Computed values

compound & case & method & remark & height of B above the clean surface's top atoms [Å] & displacement of B from the lattice site [Å] & distance from B to the nearest Si [Å] & Bader charge of B [e] & largest displacement of a host atom [Å] \\
\hline
B in place of one Mo atom 1.2 Å below the Si-terminated hexagonal MoSi2(10-11) surface & B relaxes off the site & rev-vdW-DF2 & a host atom moved far off its site; metastable, as the impurity lies lower away from the site & 0.07 & 2.28 & 1.98 & -1.45 & 1.33 \\